DFT results

Crystal, System, Method, Remark, E_seg relative to a substitutional site in bulk Cu (negative if bound) [eV]
Mg at the Σ13 (320)[001] symmetric tilt grain boundary in fcc Cu, "substituting on the most compressed Cu site, one solute atom per 0.69 nm²", r²SCAN, this method missed its lab check, 0.17